Li on Zr's site in monoclinic ZrO2 (space group P21/c) (charge -2, spin 1/2, about C1 symmetry, nucleus: Zr with 7 O at 2.05 to 2.25 Å, 2.23 Å from the atom with the most spin) was studied in DD-PBE0 on HSE06 geometries (remark: this charge is never the stable one; the isotropic part lacks core polarization), where its ⁹¹Zr dipolar hyperfine term T (A∥ = a$_{iso}$ + 2T) equals 0.52 MHz.